{"formula": "P4 Si1 Sn1 Zn2", "sg": "I-4", "case": "neutral Sn-site vacancy, at the Sn-rich extreme", "xc": "r2SCAN", "remark": "ends as P on Sn's site beside a vacancy of P", "change in total magnetization [μB]": 0.0}
{"formula": "Cu1 F1 Se1 Sr1", "sg": "P4/nmm", "case": "(100)-oriented surface, terminated by Cu1 F1 Se1 Sr1 over Cu1 F1 Se1 Sr1", "xc": "r2SCAN", "mean tensile surface stress (τ11 + τ22)/2 [N/m]": 0.0}
{"formula": "ferroelectric LiTaO3", "sg": "R3c", "case": "interstitial P, in the growth that favours it most", "xc": "r2SCAN with HSE06 band edges", "defect formation energy with EF halfway between the VBM and CBM [eV]": -0.88}
{"formula": "Ag2 Ge1 O3", "sg": "P2_12_12_1", "case": "Ge self-interstitial, chemical potential limit: equilibrium with host decomposition phases", "xc": "r2SCAN with HSE06 band edges", "remark": "further charges may be stable", "E_f(q = +2, EF = E_VBM) [eV]": 3.35}
{"formula": "scheelite-type SrMoO4", "sg": "I4_1/a", "case": "(112)-oriented surface, terminated by O over O, from the bulk band edges", "xc": "r2SCAN", "conduction band minimum below the vacuum level [eV]": 3.40}
{"formula": "kesterite-type Cu2MgSnSe4", "case": "Sb substitutional on Sn", "xc": "r2SCAN with HSE06 band edges", "unpaired electron count at charge +1": 0.00, "unpaired electron count at charge 0": 1}
{"formula": "chalcopyrite MgGeAs2", "case": "C substitutional on As, in the growth limit that most favours this defect", "xc": "r2SCAN with HSE06 band edges", "E_f(q = +1, EF = E_VBM) [eV]": 3.88, "E_f(q = 0, EF = E_VBM) [eV]": 3.12, "E_f(q = -1, EF = E_VBM) [eV]": 3.15}
{"formula": "Ba1 F1 Ga1 O4 Sr2", "sg": "I4/mcm", "case": "(100)-oriented surface, terminated by Sr over 2 O, from the bulk band edges", "xc": "HSE06", "conduction band minimum below the vacuum level [eV]": -3.25}